First-principles data

Q: What does r2SCAN meta-GGA give for the (01-18) surface of Ni2Cu2Zn3Sn [R-3m] (remark: on (01−18), nearest to Ni)?
A: The r²SCAN barrier height Eb for dissociative chemisorption of gaseous H2 is 0.16 eV.

Q: What does r2SCAN meta-GGA give for the (010) facet of Ag2HgGeTe3S [Cm] (remark: on (010), next to Hg and Te)?
A: The r²SCAN barrier height Eb for dissociative chemisorption of gaseous H2 is 1.09 eV and the H2 dissociation TS energy (r2SCAN) is 1.09 eV.

Task: estimate the r2SCAN meta-GGA result for the (101) facet of Ba3GeO5 [P4/ncc] (remark: on (101), next to Ba and O).
Answer: r²SCAN barrier height Eb for dissociative chemisorption of gaseous H2 0.09 eV, r2SCAN activation energy for dissociation of adsorbed H2 0.23 eV, H2 dissociation TS energy (r2SCAN) 0.09 eV and EFS(H2 dissociation, adjacent fragments, r²SCAN) -1.04 eV

Task: estimate the r2SCAN meta-GGA result for the (112) facet of LaAlSi [I41md] (remark: on the Si side of (112), nearest to La and Si).
Answer: r²SCAN barrier height Eb for dissociative chemisorption of gaseous H2 0.06 eV, r2SCAN activation energy for dissociation of adsorbed H2 0.21 eV and H2 dissociation TS energy (r2SCAN) 0.06 eV

Task: estimate the r2SCAN meta-GGA result for the (0001) facet of Zr3C2Bi2 [R-3m] (remark: on (0001), nearest to Bi).
Answer: r²SCAN barrier height Eb for dissociative chemisorption of gaseous H2 2.61 eV and H2 dissociation TS energy (r2SCAN) 2.61 eV

Q: What does r2SCAN meta-GGA give for the (001) facet of CoNi5Cu5ZnH6 [Pmmm] (remark: on the CoNiH2 side of (001), next to Co and Ni)?
A: The r²SCAN barrier height Eb for dissociative chemisorption of gaseous H2 is 0.3 eV, the H2 dissociation TS energy (r2SCAN) is 0.30 eV and the EFS(H2 dissociation, adjacent fragments, r²SCAN) is -0.07 eV.

Task: estimate the r2SCAN meta-GGA result for the (101) surface of Ba3TiO5 [P4/ncc] (remark: on (101), next to Ba and O).
Answer: r²SCAN barrier height Eb for dissociative chemisorption of gaseous H2 0.07 eV, r2SCAN activation energy for dissociation of adsorbed H2 0.19 eV, H2 dissociation TS energy (r2SCAN) 0.07 eV and EFS(H2 dissociation, adjacent fragments, r²SCAN) -0.12 eV

Task: estimate the r2SCAN meta-GGA result for the (010) surface of V2Se9 [C2/c] (remark: on (010), next to Se).
Answer: r²SCAN barrier height Eb for dissociative chemisorption of gaseous H2 1.28 eV, EFS(H2 dissociation, adjacent fragments, r²SCAN) 0.83 eV and H2 dissociation TS energy (r2SCAN) 1.28 eV

Q: What does r2SCAN meta-GGA give for the (110) facet of MgRuAl2 [Fm-3m] (remark: on (110), nearest to Ru)?
A: The r²SCAN barrier height Eb for dissociative chemisorption of gaseous H2 is 0.08 eV and the H2 dissociation TS energy (r2SCAN) is 0.08 eV.

Q: What does r2SCAN meta-GGA give for the (210) facet of Ba2MnO3 [Pnma] (remark: on (210), next to Mn)?
A: The r²SCAN barrier height Eb for dissociative chemisorption of gaseous H2 is 0.56 eV, the r2SCAN activation energy for dissociation of adsorbed H2 is 0.68 eV and the H2 dissociation TS energy (r2SCAN) is 0.56 eV.

Task: estimate the r2SCAN meta-GGA result for the (116) surface of ScHf2NbGe8 [Imm2] (remark: on the HfNbGe6 side of (116), with the saddle 0.01 eV below the gas).
Answer: r²SCAN barrier height Eb for dissociative chemisorption of gaseous H2 0 eV

Task: estimate the r2SCAN meta-GGA result for the (001) facet of Sc7Ge3S4 [I4/mmm] (remark: on (001), next to Sc).
Answer: r²SCAN barrier height Eb for dissociative chemisorption of gaseous H2 1.86 eV, r2SCAN activation energy for dissociation of adsorbed H2 1.96 eV, H2 dissociation TS energy (r2SCAN) 1.86 eV and EFS(H2 dissociation, adjacent fragments, r²SCAN) 1.66 eV